[r2SCAN] Sr₃In₂ (#139): flat-surface solar absorptance = 35 %, plasmonic FOM (−Re ε/Im ε) at 555 nm = 0.86, R(555 nm) = 58 %, visible light transmittance of a film 10 nm thick = 49 %, difference in reflectivity between polarization directions at a wavelength of 555 nm = 13 points, ω_p,mid/ω_p,max (principal values) = 1
[r2SCAN] YPt (#221): flat-surface solar absorptance = 38 %, plasmonic FOM (−Re ε/Im ε) at 633 nm = 0.31, R(633 nm) = 52 %, visible light transmittance of a film 10 nm thick = 42 %
[r2SCAN] LiPt₃B (#189): flat-surface solar absorptance = 38 %, plasmonic FOM (−Re ε/Im ε) at 633 nm = 0.19, R(633 nm) = 56 %, visible light transmittance of a film 10 nm thick = 25 %, difference in reflectivity between polarization directions at a wavelength of 633 nm = 0 points, ω_p,mid/ω_p,max (principal values) = 0.50
[r2SCAN] Ca₃Pd₇B₂ (#166): flat-surface solar absorptance = 40 %, plasmonic FOM (−Re ε/Im ε) at 633 nm = 0.22, R(633 nm) = 58 %, visible light transmittance of a film 10 nm thick = 28 %
[r2SCAN] LiCuAl₂ (#164): flat-surface solar absorptance = 39 %, plasmonic FOM (−Re ε/Im ε) at 300 nm = 1.12, R(300 nm) = 70 %, visible light transmittance of a film 10 nm thick = 24 %, difference in reflectivity between polarization directions at a wavelength of 300 nm = 3 points, ω_p,mid/ω_p,max (principal values) = 1
[r2SCAN] CaIn3 (Pm-3m): flat-surface solar absorptance = 17 %, plasmonic FOM (−Re ε/Im ε) at 532 nm = 2.29, R(532 nm) = 85 %, visible light transmittance of a film 10 nm thick = 23 %, difference in reflectivity between polarization directions at a wavelength of 532 nm = 0 points
[r2SCAN+rVV10] Zr₂CCl₂ (#164): flat-surface solar absorptance = 51 %, plasmonic FOM (−Re ε/Im ε) at 1550 nm = 0.45, R(1550 nm) = 60 %, difference in reflectivity between polarization directions at a wavelength of 1550 nm = 53 points
[r2SCAN] BaSrCu₄As₄ (#99): flat-surface solar absorptance = 50 %, plasmonic FOM (−Re ε/Im ε) at 800 nm = 0.55, R(800 nm) = 50 %, visible light transmittance of a film 10 nm thick = 55 %, difference in reflectivity between polarization directions at a wavelength of 800 nm = 46 points